Calculated properties

compound; space group; system; functional; remark; result
Ru-substituted W(100) (one host atom replaced in the top layer); -; -; r²SCAN+rVV10 on rescaled rev-vdW-DF2 geometries; the same calculation in rev-vdW-DF2 missed its lab check on pure metals; "reaction energy ΔE for host + Ru(s) → Ru-substituted host + W(s) -0.54 eV; energy change on moving the impurity to this site from an equivalent site 4.6 Å below the surface -1.16 eV"
amorphous form of Ga₂O₃; -; "O atom (neighbours Ga at 1.88 Å (which has 4 O), Ga at 1.88 Å (4 O), Ga at 1.97 Å (4 O); 2.52 Å from the defect) at an O vacancy holding one H (charge +1; as H on metal; the missing O was bonded to 3 Ga; nearest metals Ga at 1.7 Å, Ga at 1.9 Å, Ga at 2.5 Å, Ga at 3.1 Å and Ga at 3.5 Å)"; r²SCAN ΔSCF; "not checked against measurements; a learned potential made the glass; without the cell's charged background, about 0.2 eV higher per unit of positive charge"; XPS chemical shift ΔEb of the O 1s level relative to its mean in the defect-free film 0.24 eV
α-cristobalite SiO₂(101) surface with 4.9 single silanol groups per nm²; -; "Sn atom (in C6H17N3Sn; bonded to 3 N, and to O of the surface) of the adsorbed product of the step O-Sn(NMe2)3* + H → O-Sn(NMe2)2(NMeCH2)* + H2 (earlier: Sn(NMe2)4 binds at O-H and loses NMe2 as HNMe2), coverage 0.61 per nm²"; r²SCAN ΔSCF on r²SCAN+rVV10 geometries; "its lab check passed, but had no case like this; its calibration, in a metal, may not carry over; the product may have lower forms; less sure, as electrons probably drifted into a level that the hole pulls down"; tin 3d5/2 ionisation energy referred to the adsorbate-free surface's vacuum level after calibration against a single measured line 492.66 eV
gaseous RuI4; -; name: ruthenium tetraiodide; ωB97M-V//ωB97X-D3(BJ); "not checked against measurements; a ground state's spin is unsure"; AEA 3.84 eV
originally bare rutile-type TiO₂(110) slab with 2.6 O nm⁻² removed and 2 Cl added in place of each; -; reaction O(surface) + Cl2(g) → 2 Cl(surface) + 1/2 O2(g), 1.15 nm² cell; r²SCAN+rVV10; "not checked against measurements; a rebuilt layer, which a real surface needn't reach; sensitive to the slab's thickness"; cumulative average reaction energy up to this coverage, starting from zero -0.54 eV
SiH₃Cl_ads on molybdenum (111); -; -; detailed balance with unit sticking on rev-vdW-DF2; "this method missed its lab check on binding energies; some starts fell apart, so it may be short-lived"; "common logarithm of the desorption rate coefficient k_des in s⁻¹ at 200 °C -4.4; common logarithm of the desorption rate coefficient k_des in s⁻¹ at 300 °C -0.9; common logarithm of the desorption rate coefficient k_des in s⁻¹ at 400 °C 1.6"
Ru₂Al₃; I4/mmm; Ti_Ru; PBEsol + defect scattering theory; not checked against measurements; orientationally averaged specific residual resistivity (dilute limit) 28.7 μΩ cm per at.%
a bilayer of WSSe (Se-W-S from the bottom) on MoSe2 with its upper layer shifted 7/12 of the cell's long diagonal from AbA AcA stacking; -; sites lettered from the bottom, anions in capitals, strained to a common lattice, AbA BaB is at 1/3; r²SCAN+rVV10; not checked against measurements; "energy difference ΔE with respect to the AbA BaB stacking order 25.90 meV per unit cell; interlayer separation measured between the facing planes of atoms 3.426 angstrom; electrostatic potential jump from the vacuum below to the vacuum above -669.9 mV"
non-crystalline In-Zn oxide of metal composition In:Zn = 5:1; -; "In atom (with a share of the trapped electrons; neighbours O at 2.09, 2.13, 2.24, 2.30 and 2.48 Å; nearest metal In at 2.82 Å; 5.06 Å from the defect) at interstitial H (charge -1; as a hydroxyl; nearest metals In at 2.4 Å, In at 2.6 Å, In at 2.6 Å, In at 2.9 Å and In at 3.0 Å)"; r²SCAN ΔSCF; "not checked against measurements; a learned potential made the glass; it may ionize in a larger cell; metals trap two of the electrons, and in HSE06 such forms are almost never as stable as charge +1; includes a lasting rearrangement of the glass; without the cell's charged background, about 0.2 eV higher per unit of positive charge"; XPS chemical shift ΔEb of the In 3d level relative to its mean in the defect-free film -0.43 eV
otherwise H-covered Si(110); -; reaction SiH3CH3(g) → SiH2CH3* + H* (dissociative adsorption) at two bonded surface atoms (bare Ge and bare Ge), 1.25 nm² cell; RPBE//r²SCAN+rVV10; r2SCAN+rVV10 missed its lab check on barriers; "barrier height referenced to the adsorbed state 0.79 eV; ETS relative to separated reactants 0.97 eV; activation energy of the reverse reaction 1.85 eV; energetic span δE, max(Ej − Ei) with state j after state i 0.97 eV"
extra Cu atom in low-density amorphous SiO₂; -; charge +1, mean over cells; r²SCAN+rVV10 on r²SCAN geometries; "not checked against measurements; the glass is a bond-switching model"; migration barrier over 10 Å from the lowest-energy site 0.83 eV
bimolecular gas-phase abstraction step H + Ga(C₂H₅)₃ → Ga(CH₃CH)(C₂H₅)₂ + H₂; -; -; ωB97X-D3(BJ); -; "Hirshfeld charge of Ga in the first product 0.46 e; internuclear distance R(H–H) of the bond created in the second product 0.76 angstrom; H–H Mayer bond order (newly formed bond, second product) 1.00"
non-crystalline In–Ga–Zn oxide with [In]:[Ga]:[Zn] = 1:1:2; -; mean spectrum of 32 random O atoms, defect-free, 1 eV broadening, energy scale calibrated to ZnO's measured peak; r²SCAN with a full core hole; "such values missed their lab check; a learned potential made the glass"; "O K-edge absorption onset at a cross section of 0.25 Mb 532.02 eV; absorption-weighted mean photon energy ⟨E⟩ at the O K edge from 528 to 548 eV 538.56 eV; energy of the sole O K-edge XANES peak 534.5 eV"
wurtzite beryllia; -; Niᵢ; DD-RSH-CAM; "a lower state may be missing; this method missed its lab check on levels"; free-to-bound emission linewidth at 300 K (hole capture in charge state +1) 0.98 eV
amorphous InGaZnO₄ quenched at 3 K/ps; -; "H on metal at an O vacancy holding one H (charge -1; with two electrons trapped on metals)"; HSE06 on r²SCAN geometries; "such values missed their lab check, which had only other elements; a learned potential made the glass; some sites may ionize in a larger cell; some sites include a lasting rearrangement of the glass; most sites are probably less stable than at charge +1"; "size of the quadrupole coupling C_Q of ²H (mean over the 4 sites where it's bonded to 2 In) 0.055 MHz; size of the quadrupole coupling C_Q of ²H (mean over the 3 sites where it's bonded to 1 In and 1 Zn) 0.057 MHz"
Ni₅Al₃; Cmmm; off-center substitutional O at the Al site, the 4j Al site, with the a axis shorter than b; PBEsol; not checked against measurements; "defect formation energy relative to the lowest-energy O site at the Ni-rich limit where a native defect becomes spontaneous 1.57 eV; defect formation energy relative to the lowest-energy O site at the Al-rich limit where a native defect becomes spontaneous 2.48 eV; defect formation energy relative to the lowest-energy O site, with chemical potentials halfway between their extremes 2.03 eV"
the gas-phase dissociation TeF⁺ → Te⁺ + F; -; -; ωB97M-V//ωB97X-D3(BJ); not checked against measurements; dissociation energy (T = 0 K) 3.31 eV
monoclinic (P21/c) HfO2 with Ce on 12.5% of the cation sites; -; clamped to the polar phase's (001) plane at 0% biaxial strain, in its own lowest orientation, one quasi-random Hf28Ce4O64 cell; LDA; not checked against measurements; "one third of the trace of the static dielectric tensor at fixed strain 19.1; ε⊥ at constant strain (long axis ∥ film normal, twofold axis in the film plane) 16.4; orientationally averaged ε∞ 5.32; minimum principal static dielectric constant (clamped, constant strain) 16.1; intermediate principal value of the clamped static dielectric tensor 20.0; highest principal component of the static clamped-strain permittivity 21.3"
gas-phase ion-pair formation e⁻ + ZnHMe → ZnH⁺ + CH3⁻ + e⁻; -; -; CCSD(T)//ωB97X-D3(BJ); not checked against measurements; Eth (thermochemical, 0 K) 10.99 eV
gas-phase ion-pair formation e⁻ + NbMe3 → NbMe2⁺ + CH3⁻ + e⁻; -; -; B2GP-PLYP-D3(BJ)//ωB97X-D3(BJ); not checked against measurements; Eth (thermochemical, 0 K) 9.40 eV
a free-standing (111) film of 3 cation layers cut from polar orthorhombic (Pca21) Hf0.5Zr0.5O2; -; polar axis c, Hf and Zr in alternate planes, with 4 H2O taken up on each face per 45 Å² cell; r²SCAN+rVV10; "this method missed its lab check; includes the effect of the field from its faces' net charge"; adsorption energy per H₂O relative to the bare film (negative if favorable) -1.300 eV
an isolated pair of neutral Ru and Tl atoms; -; lowest electronic state found, relative to the separate atoms; scalar-relativistic ωB97M-V; not checked against measurements; "interaction energy at a separation of 0.4 Å 8027.9 eV; interaction energy at a separation of 0.45 Å 5597.5 eV; interaction energy at a separation of 0.5 Å 4014.4 eV; interaction energy at a separation of 0.6 Å 2217.4 eV; interaction energy at a separation of 0.7 Å 1284.0 eV; interaction energy at a separation of 0.8 Å 756.4 eV"
the aqueous cleavage of the Si-F bond of SiH(SiH3)2-F (a cluster model of silicon after a halogen's etch) by water; -; 3 further explicit waters, in pure water, associative path; DLPNO-CCSD(T)/CBS//B3LYP-D4 plus ωB97M-V/SMD solvation; "this method missed its lab check; in ωB97M-V/SMD it lies below a neighboring minimum, so is no barrier from that side"; "relative Gibbs free energy of TS1 (Si-O bond forming and 2 H transfers, 25 °C, separated reactants set to zero) 82.3 kJ/mol; Gibbs energy change from the separated reactants to transition state 2 (Si–F bond scission accompanied by 2 hydrogen transfers) at 25 °C 86.7 kJ/mol"
reaction Ir(MeCp)(chd)(g) + 15/2 H2(g) → Ir(s) + C6H6(g) + 6 CH4(g); -; chd: 1,3-cyclohexadiene; optB88-vdW//rev-vdW-DF2; this method missed its lab check, putting depositions too far uphill; "reaction energy (electronic) -7.31 eV; Gibbs free energy of reaction at 200 °C and 1 bar partial pressure of each gas -5.86 eV; Gibbs free energy of reaction at 300 °C and 1 bar partial pressure of each gas -5.77 eV; Gibbs free energy of reaction at 400 °C and 1 bar partial pressure of each gas -5.66 eV"